DFT results

Ga at the Si site near the Si3N4-on-Al0.25Ga0.75N polar-face interfaces, 1.7 Å inside a-Si3N4, from interface 1, the metal face (0001) of Al0.25Ga0.75N against Si3N4, at a 4-fold N-coordinated site | HISS (remark: one site in one model; shallow levels aren't counted) | preferred charge state in the p-type limit (Fermi level at the Al0.25Ga0.75N VBM): 1 e | favored charge state under n-type-limit conditions, EF = EC of Al0.25Ga0.75N: -1 e
near-interface N vacancy in Al2O3/Al0.25Ga0.75N(0001), Al0.25Ga0.75N (000-1) N-face against Al2O3, interface 2, 0.9 Å into Al0.25Ga0.75N, site bonded to 1 Al + 3 Ga | r²SCAN (remark: one site in one model; shallow levels aren't counted; the defect moves or rebonds away from this site; includes a wider rearrangement of the stack) | preferred charge state in the p-type limit (Fermi level at the Al0.25Ga0.75N VBM): 3 e | favored charge state under n-type-limit conditions, EF = EC of Al0.25Ga0.75N: 1 e